DFT results

When interstitial Mn in alpha-AlF3 (R-3c) is calculated with hybrid DFT (HSE06) (remark: the guest may have taken a host atom's site), the distance from the Mn atom to its nearest neighbour, F (charge +4) is 1.76 Å, the distance from the Mn atom to its nearest neighbour, F (charge +3) is 1.78 Å and the distance from the Mn atom to its nearest neighbour, F (charge -1) is 1.96 Å.